r2SCAN+rVV10 gives SiMe3F adsorbed on bare Rh(111) (molecularly adsorbed at 1.01 per nm²) a minimum F-Rh distance between adsorbate F and surface Rh of 2.45 Å and a maximum adsorption-induced Si–F bond length change of 0.026 Å.